Calculated properties

r2SCAN meta-GGA gives a Zn atom (bonded to 4 O at 1.89 to 2.09 Å) in low-density amorphous InGaZnO₄ (4.75 g/cm³) (defect-free, melt-quenched sample 7) (remark: such values missed their lab check; a learned potential made the glass) a ⁶⁷Zn quadrupolar coupling constant C_Q of 24.3 MHz and an asymmetry η_Q of the quadrupole coupling tensor of 0.70.